r2SCAN meta-GGA run on monoclinic zirconium dioxide (P2₁/c), Zr interstitial (Zrᵢ), net spin 0 μB at charge 0 and 1 μB at charge -1, in a metastable form at charge 0 (remark: one vibration describes it poorly; such values missed their lab check) finished: Huang–Rhys factor S for relaxation in charge state 0 from the geometry of charge state -1 = 32, effective phonon energy ħΩ in charge state 0, along the 0/-1 configuration coordinate = 14 meV, effective phonon energy ħΩ in charge state -1, along the 0/-1 configuration coordinate = 19 meV
HISS run on beta-gallium(III) oxide, O interstitial (Oᵢ), net spin 0 μB at charge 0 and 1 μB at charge -1, in a metastable form at charge 0 (remark: a lower electronic state was found; one charge is never the lowest (negative U); one vibration describes it poorly; such values missed their lab check) finished: Huang–Rhys factor S for relaxation in charge state 0 from the geometry of charge state -1 = 93, effective phonon energy ħΩ in charge state 0, along the 0/-1 configuration coordinate = 34 meV, effective phonon energy ħΩ in charge state -1, along the 0/-1 configuration coordinate = 36 meV
HISS run on α-quartz silicon dioxide (P3₂21), Ge–H complex (Ge_Si–Hᵢ), net spin 0 μB at charge +1 and 1 μB at charge 0 (remark: it has rearranged away from the named sites; one charge is never the lowest (negative U); one vibration describes it poorly; such values missed their lab check) finished: Huang–Rhys factor S for relaxation in charge state +1 from the geometry of charge state 0 = 90, effective phonon energy ħΩ in charge state +1, along the +1/0 configuration coordinate = 36 meV, Huang–Rhys factor S for relaxation in charge state 0 from the geometry of charge state +1 = 84, effective phonon energy ħΩ in charge state 0, along the +1/0 configuration coordinate = 30 meV, full width at half maximum of the emission band at 0 K for hole capture at charge 0 = 0.59 eV
HISS run on β-silicon nitride, C–Hf complex (CSi–HfSi), net spin 1 μB at charge -1 and 0 μB at charge -2 (remark: it has rearranged away from the named sites; one vibration describes it poorly; such values missed their lab check) finished: Huang–Rhys factor S for relaxation in charge state -1 from the geometry of charge state -2 = 43, effective phonon energy ħΩ in charge state -1, along the -1/-2 configuration coordinate = 76 meV, Huang–Rhys factor S for relaxation in charge state -2 from the geometry of charge state -1 = 32, effective phonon energy ħΩ in charge state -2, along the -1/-2 configuration coordinate = 55 meV
HSE06 hybrid DFT run on theta-aluminum oxide (C2/m), Al vacancy (VAl), on the Al site with 4 O neighbours at a mean 1.77 Å, net spin 2 μB at charge +1 and 3 μB at charge 0 (remark: the spin is unsure; one vibration describes it poorly; such values missed their lab check) finished: Huang–Rhys factor S for relaxation in charge state +1 from the geometry of charge state 0 = 9.6, effective phonon energy ħΩ in charge state +1, along the +1/0 configuration coordinate = 157 meV, effective phonon energy ħΩ in charge state 0, along the +1/0 configuration coordinate = 48 meV
r2SCAN meta-GGA run on silicon, In–O complex (In_Si–Oᵢ), net spin 1 μB at charge 0 and 0 μB at charge -1 (remark: the pair isn't bound at some charges; one vibration describes it poorly; from an extrapolated curve; such values missed their lab check) finished: Huang–Rhys factor S for relaxation in charge state 0 from the geometry of charge state -1 = 7.9
HISS run on monoclinic HfO2 (P21/c), Mg on Hf's site next to interstitial H, net spin 0 μB at charge +1 and 1 μB at charge 0 (remark: one charge is never the lowest (negative U); one vibration describes it poorly; from an extrapolated curve; such values missed their lab check) finished: Huang–Rhys factor S for relaxation in charge state +1 from the geometry of charge state 0 = 43, Huang–Rhys factor S for relaxation in charge state 0 from the geometry of charge state +1 = 160
DD-r2SCAN run on 4H-silicon carbide (P6₃mc), P–H complex (P_C–Hᵢ), on the hexagonal site of C, net spin 0 μB at charge +2 and 1 μB at charge +1, in a metastable form at charge +2 (remark: one charge is never the lowest (negative U); the pair isn't bound at some charges; one vibration describes it poorly; from an extrapolated curve; such values missed their lab check) finished: Huang–Rhys factor S for relaxation in charge state +1 from the geometry of charge state +2 = 24